Computed values

Q: What does r2SCAN+rVV10 give for a free-standing (-111) film of 6 cation layers cut from monoclinic (P21/c) Hf0.5Zr0.5O2 (Hf and Zr in alternate planes, bare, doped with 2 Nd for Hf and 1 O vacancy per 44 Å² cell, dopants in the middle layers) (remark: not checked against measurements)?
A: The solution energy of Nd taking up hexagonal Nd2O3 and giving off monoclinic HfO2 is 0.865 eV per Nd and the magnitude of the change in the vacuum-level step ΔE_vac due to doping is 0.36 eV.

Q: What does ωB97M-V with measured sublimation enthalpies and rev-vdW-DF2's formation energy of the solid give for the reaction 5 Ti(N(CH3)2)2Cl2(g) + 19 SiH2Cl2(g) → Ti5Si3(s) + 16 SiHCl3(g) + 10 CH3NCH2(g) + 16 H2(g) (remark: this method missed its lab check)?
A: The ΔrH(298 K) is 9.65 eV.

Task: estimate the r2SCAN+rVV10 result for antipolar orthorhombic (Pbca) HfO2 with N on 3.12% of the anion sites and H on 3.12% of the anion sites (Hf32O60N2H2 supercell, cell shape and volume relaxed to zero stress) (remark: not checked against measurements).
Answer: shortest edge length of the pseudo-cubic unit cell 4.993 angstrom, intermediate edge length of the pseudocubic cell 5.063 angstrom and longest cell edge in the pseudocubic setting 5.216 angstrom

Task: estimate the r2SCAN+rVV10 result for the etch step (*O)3Si(NH2) + HCl(g) → (*O)2SiCl(NH2) + *OH (HCl breaking the Si-O back bond) on α-cristobalite SiO2 (101) slab, NH2 coverage 4.9 nm⁻² (in-plane cell area of 1.63 nm²) (remark: the surface is metastable, as it has a lower form; charges from the smooth valence density).
Answer: Bader charge on the reacting O in the TS -1.51 e, Bader charge on the reacting Si in the TS 3.14 e, Bader charge on the reacting Cl in the TS -0.77 e and Bader charge on the reacting H in the TS 0.68 e

Task: estimate the r2SCAN with semicore states result for a Zn atom (bonded to 4 O at 1.94 to 2.16 Å) in non-crystalline In-Zn oxide of metal composition In:Zn = 2:1 (defect-free quenched configuration #7) (remark: such values missed their lab check; a learned potential made the glass).
Answer: zinc-67 quadrupolar coupling C_Q 25.6 MHz

Task: estimate the optB88-vdW on rev-vdW-DF2 geometries result for an ordered monolayer of the carboxylic acid C12H25NO2 (R-COOH → RCOO* + H*, R = 11-aminoundecyl, H* on a surface anion) on pristine Cu2O(111) (remark: not checked against measurements; a non-stoichiometric surface may be more stable; a small difference, which magnifies errors; at one density or more, not every molecule is bonded to the surface; at one density or more, protons moved, so the layer isn't quite the equation's product; at one density or more, includes a rearrangement of the surface).
Answer: reaction energy ΔEr per molecule inserted into the monolayer (from 3.23 to 4.84 molecules/nm², negative if downhill) -2.5 eV

Task: estimate the r2SCAN ΔSCF on HSE06 geometries result for an added Mg atom (bonded to 5 O at 1.95 to 2.17 Å; 2.3 Å into the amorphous InGaZn4O7 from the interface) at Mg on Zn's site with added H (charge +1; 2.2 Å into the amorphous InGaZn4O7 from the interface) in a stack of Al2O3 on InGaZn4O7 (both amorphous) (remark: atoms' shifts narrowly missed their lab check; one small model of the interface).
Answer: Mg 2p BE vs. amorphous InGaZn4O7 VBM (calibrated to one measured line) 47.98 eV

Q: What does optB88-vdW//rev-vdW-DF2 give for the reaction Al(CH3CH(CH2)CH3)(acac)* → Al(CH3CH(CH2)CH3)* + acac* on Al/Cu-terminated η2-CuAl(001) (axes b < c < a) (acac: acetylacetonate) (remark: this method puts whole depositions too far uphill)?
A: The energy of reaction with all species adsorbed separately is 1.29 eV.

Task: estimate the r2SCAN+rVV10 result for RuO4 adsorbed on fluorinated bixbyite Y2O3(111), with 3.1 bridging F per nm² (coverage 0.52 per nm², intact).
Answer: surface distortion energy 0.20 eV, E(adsorbate in adsorbed geometry) − E(relaxed free adsorbate) 0.71 eV, interaction energy between the distorted adsorbate and distorted surface -2.26 eV, nonlocal correlation contribution to the adsorption energy (dispersion) -0.33 eV, change in zero-point vibrational energy on adsorption 0.01 eV and highest-frequency harmonic mode of the adsorbate 929 cm^-1

Q: What does PBEsol on HSE06 geometries give for arsenic at the silicon position complexed with vanadium at the silicon position in 4H-SiC [P6_3mc, no. 186] (4H polytype, charge +1, spin 1/2, on the hexagonal site of Si and the quasi-cubic site of Si, about Cs symmetry, nucleus: Si with 4 C at 1.86 to 1.89 Å, 3.11 Å from the atom with the most spin, mean of 2 alike) (remark: the isotropic part lacks core polarization)?
A: The Fermi-contact hyperfine coupling a for silicon-29 is -32.8 MHz and the ²⁹Si anisotropic hyperfine parameter b (with A∥ = a + 2b) is -1.93 MHz.

Task: estimate the PBEsol on HSE06 geometries result for fluorine at the oxygen position (F_O) in ZrSiO4 [I4_1/amd, no. 141] (charge 0, spin 1/2, about Cs symmetry, nucleus: Zr with 7 O at 2.06 to 2.28 Å and 1 F at 2.28 Å, 3.91 Å from the atom with the most spin) (remark: hardly checked against measurements for such a metal; this charge is never the stable one; much of the isotropic part may be the PAW potential's error; the isotropic part is numerically unsure by about 3 MHz; the orbital term is left out, and may be large; the isotropic part lacks core polarization).
Answer: isotropic ⁹¹Zr HFCC 7.77 MHz

Q: What does r2SCAN give for an O atom (bonded to 1 In, 1 Ga and 1 Zn; 3.42 Å from the defect) at an O vacancy holding one H (charge -1; as H on metal; the missing O was bonded to 1 In, 1 Ga and 1 Zn; nearest metals Ga at 1.6 Å, In at 1.9 Å, Zn at 1.9 Å, Ga at 3.2 Å and In at 3.5 Å) in amorphous phase of InGaZnO4 (3 K/ps quench) (remark: not checked against measurements; a learned potential made the glass; metals trap two of the electrons, and in HSE06 such forms are almost never as stable as charge +1; includes a lasting rearrangement of the glass; without the cell's charged background, about 0.2 eV higher per unit of positive charge; with the core hole its sign may differ)?
A: The initial-state oxygen 1s core-electron binding energy minus its mean value in the film without defects is 0.15 eV and the initial-state oxygen 1s core-electron binding energy minus that of the same atom without the defect is -0.04 eV.

Q: What does r2SCAN give for an O atom (bonded to 3 In; 3.13 Å from the defect) at an O vacancy (charge 0; the missing O was bonded to 2 In and 2 Ga; nearest metals In at 2.0 Å, Ga at 2.0 Å, Ga at 2.4 Å, In at 2.9 Å and In at 3.4 Å) in amorphous In-Ga oxide (In:Ga = 1:1) (remark: such values missed their lab check; a learned potential made the glass)?
A: The ¹⁷O QCC (C_Q) is 4.41 MHz and the quadrupolar asymmetry parameter ηQ is 0.67.

Q: What does r2SCAN molecular dynamics give for the recoil ejection of GeF from the surface of pristine Ge(100) in the p(2×2) buckled-dimer reconstruction after an uptake of 6.3 F atoms nm⁻² (one run with GeF recoiling as a unit at an initial 6.209 eV along the outward normal, bound to the surface by 3 Ge–Ge bonds, its Ge starting 1.64 Å below the uppermost atom, 1.28 nm² supercell at 0 K)?
A: The atomic-sphere magnetic moment of the GeF group at t = 155.4 fs is 0.15 μB and the atomic-sphere magnetic moment of the GeF group at t = 191.36 fs is 0.24 μB.

Q: What does r2SCAN give for V_O–N complex near the a-Hf0.5Zr0.5O2/a-SiO2 interface (1.2 Å deep in a-Hf0.5Zr0.5O2, measured from interface 1) (remark: one site in one model; a nearby site is lower; a lower state of another sort isn't counted; a lower structure may be missing; not checked against measurements)?
A: The binding energy of N relative to a free N atom (positive if bound), Fermi level at midgap of amorphous Hf0.5Zr0.5O2 is 4.86 eV.

Q: What does r2SCAN with semicore states give for an In atom (bonded to 5 O at 2.07 to 2.25 Å) in amorphous 2:1:1 indium-gallium-zinc oxide (defect-free quenched configuration #8) (remark: such values missed their lab check, which had only other elements; a learned potential made the glass)?
A: The C_Q (e²qQ/h) of ¹¹⁵In is 141 MHz.

Task: estimate the PBEsol ΔSCF on HSE06 geometries result for an O atom (bonded to 1 Al at 1.90 Å and 2 Hf at 2.15 to 2.19 Å; bonded to the added Al; 1.8 Å into the monoclinic HfO2 from the interface) at an O vacancy with 2 Al in place of 2 Hf beside it (charge -2; 1.3 Å into the monoclinic HfO2 from the interface) in a stack of (001)-oriented monoclinic HfO2 on amorphous SiO2 (remark: atoms' shifts narrowly missed their lab check; one small model of the interface; includes a wider rearrangement of the stack).
Answer: O 1s core-level shift relative to the mean binding energy inside the defect-free monoclinic HfO2 -0.85 eV, O 1s binding energy shift due to initial-state effects, taking as reference the mean line inside the defect-free monoclinic HfO2 layer -0.80 eV and core-hole screening contribution to the O 1s binding energy shift, referenced to the average over interior sites of defect-free m-HfO2 -0.05 eV

Q: What does r2SCAN with HSE06 band edges + a polaron self-interaction correction give for tellurium at the sulfur position (Te_S) in sphalerite (ZnS) (remark: may be too deep; the host's gap may be too narrow)?
A: The trap level Et − Ev (+/0) is 0.25 eV and the donor ionization energy (+/0) is 3.13 eV.

Q: What does RPBE on r2SCAN geometries give for dissolved Re in HfB2 [P6/mmm] (rich limits set by the pure elements or spontaneous vacancies, ignoring other compounds) (remark: the same calculation in r2SCAN missed its lab check; may not be converged with the cell's size; this route is in doubt)?
A: The equilibrium activation energy for diffusion by the Hf vacancy mechanism, relative to its most stable site (Hf-rich limit) is 9.34 eV and the equilibrium activation energy for diffusion by the Hf vacancy mechanism, relative to its most stable site (B-rich limit) is 6.41 eV.

Q: What does HSE06 give for an oxygen vacancy with F added, close to the interface between Al2O3 and In-terminated InAs(001) (0.4 Å into the amorphous Al2O3 from interface 1, the upper cation-terminated (001) face of InAs against Al2O3) (remark: one site in one model; includes a wider rearrangement of the stack; a lower structure may be missing; not checked against measurements)?
A: The binding energy with respect to free atomic fluorine (positive if favorable) for a Fermi level at the InAs valence band edge is 5.34 eV, the F binding energy Eb (free-atom reference, positive if bound, EF at InAs midgap) is 5.46 eV and the E_bind(F) (isolated-atom reference, exothermic positive, EF = E_CBM of InAs) is 5.58 eV.

Task: estimate the ωB97M-V with measured sublimation enthalpies result for the reaction 3 MoO2Br2(g) + 4 NH3(g) → Mo(s) + 2 MoOBr3(g) + 2 H2(g) + 2 N2(g) + 4 H2O(g) (remark: this method missed its lab check).
Answer: ΔrH(298 K) 0.40 eV

Task: estimate the r2SCAN+rVV10 result for EtOH adsorbed on bare monoclinic ZrO2(001) (0.93 intact molecules per nm²) (remark: the surface is metastable, as it has a lower form; at best metastable, as a reacted form is lower in r2SCAN+rVV10).
Answer: surface distortion energy 0.27 eV, E(adsorbate in adsorbed geometry) − E(relaxed free adsorbate) 0.10 eV, interaction energy between the distorted adsorbate and distorted surface -2.15 eV and nonlocal correlation contribution to the adsorption energy (dispersion) -0.28 eV

Task: estimate the r2SCAN-D4/SMD//B3LYP-D4 result for the aqueous cleavage of the Si-N bond of SiF3-NHSi(NH2)3 (a cluster model of silicon nitride) by H3PO4 (3 further explicit waters, etchant at 1 mol/L, an alternative to the lowest path found, associative path) (remark: this method missed its lab check; ωB97M-V's Si-N barriers are far below those from measured etch rates).
Answer: activation free energy at 25 °C (largest rise from the reactants or any earlier minimum) 42.9 kJ mol⁻¹

Q: What does r2SCAN give for a Zn atom (bonded to 4 O; 3.24 Å from the defect) at an O vacancy holding one H (charge -1; as H on metal; the missing O was bonded to 1 In and 3 Zn; nearest metals Zn at 1.7 Å, Zn at 1.9 Å, In at 2.1 Å, Zn at 2.6 Å and Zn at 2.9 Å) in non-crystalline In-Zn oxide of metal composition In:Zn = 1:5 (remark: not checked against measurements; a learned potential made the glass; it may ionize in a larger cell; metals trap two of the electrons, and in HSE06 such forms are almost never as stable as charge +1; without the cell's charged background, about 0.2 eV higher per unit of positive charge; with the core hole its sign may differ)?
A: The initial-state zinc 1s core-electron binding energy minus its mean value in the film without defects is 0.01 eV and the initial-state zinc 1s core-electron binding energy minus that of the same atom without the defect is -0.07 eV.